| Formula | Space group | Functional | Remark | Result | expt. |
|---|---|---|---|---|---|
| FrEuF₃ | Pm3̄m, #221 | HSE06 | - | calculated Eg (direct) 1.55 eV | - |
| KTlS4 | P1 | HSE06 | - | calculated Eg (direct) 1.18 eV; calculated energy gap including spin-orbit interaction 1.03 eV; calculated minimum vertical band gap in the presence of SOC 1.03 eV | - |
| Rb2F3 | Cmc21 | HSE06 | - | calculated Eg (direct) 2.44 eV | - |
| Ce4N2S3 | C2/m | HSE06 | - | calculated Eg (direct) 1.07 eV | - |
| Rb₃CeSc₂Se₆ | C2/m, #12 | HSE06 | - | calculated Eg (direct) 2.88 eV | - |
| ilmenite NiTiO₃ | - | HSE06 | - | calculated Eg (direct) 4.29 eV | - |
| C₂H₁₂MoN₆O₄ | P2₁/m, #11 | HSE06 | - | calculated Eg (direct) 5.77 eV; calculated energy gap including spin-orbit interaction 5.70 eV | - |
| Sr₃(SeO₃)₂I₂ | C2, #5 | HSE06 | - | calculated Eg (direct) 5.31 eV; calculated energy gap including spin-orbit interaction 5.02 eV; calculated minimum vertical band gap in the presence of SOC 5.15 eV | - |
| LaCoF₅ | C2/c, #15 | HSE06 | - | calculated Eg (direct) 5.15 eV | - |
| cubic perovskite RbMgF₃ | - | HSE06 | - | calculated Eg (direct) 9.73 eV; calculated energy gap including spin-orbit interaction 9.60 eV | - |
| SrTaO2N | Pmc21 | HSE06 | - | calculated Eg (direct) 2.32 eV; calculated energy gap including spin-orbit interaction 2.24 eV; calculated minimum vertical band gap in the presence of SOC 2.27 eV | SrTaO2N (I4/mcm): band gap = 2.1 eV; SrTaO2N (perovskite, I4/mcm): band gap = 2.2 eV |
| CaNiPd₃O₈ | R3̄m, #166 | GW (G0W0@r2SCAN) | - | calculated Eg (direct) 2.34 eV; calculated energy gap including spin-orbit interaction 2.31 eV; QP weight at the VBM 0.62; spectral weight of the quasiparticle peak at the CBM 0.72 | - |
| CsLiZrS₃ | Cmcm, #63 | HSE06 | - | calculated Eg (direct) 2.47 eV; calculated energy gap including spin-orbit interaction 2.17 eV | - |
| PbMgO₃ | R3c, #161 | r²SCAN | - | calculated Eg (direct) 1.38 eV; calculated energy gap including spin-orbit interaction 1.34 eV | - |
| TlPbDyCl6 | P-31c | HSE06 | 4f levels left out | calculated Eg (direct) 4.99 eV | - |
| RbNbF6 | R-3 | HSE06 | - | calculated Eg (direct) 7.66 eV; calculated energy gap including spin-orbit interaction 7.59 eV | - |